Calculated properties

Task: estimate the r2SCAN+rVV10 result for CsTiI3 in P63/mmc.
Answer: calculated density 4.80 g/cm³, ΔE vs. competing phases -38 meV atom⁻¹ and cohesive energy of the solid 3.32 eV atom⁻¹

Q: What does r²SCAN give for PaRuSb in Pnma?
A: The E_form is -0.74 eV atom⁻¹.